compound	system	functional	conduction band minimum below the vacuum level [eV]
SnSSe	nanosheet	MS2	5.04
TiSSe	nanosheet, keeping the ZrSSe lattice	LDA	5.76